orthorhombic ordered In0.5Ga0.5As (space group Pmm2); PET-MAD-S 1.6 (machine-learned potential); E_f 0.05 eV/atom
TiHf3B4 (space group Pmm2); optB86b-vdW; E_f -0.76 eV/atom
cubic Ni3PdIn4 (space group Im-3m); r2SCAN+rVV10; E_f -0.23 eV/atom
tetragonal LiCuGa2S4 (space group I-42m); r2SCAN; E_f -0.96 eV/atom
tetragonal FeCoNi2 (space group P4/mmm); HSE06; E_f -0.24 eV/atom
rhombohedral LaTaAs2 (space group R-3m); HSE06; E_f -1.00 eV/atom
orthorhombic TaMoRuPt (space group Pmmm); OFR2; E_f -0.36 eV/atom
Pt2Pd2Mg (space group Immm); r2SCAN+D3(BJ); E_f -0.42 eV/atom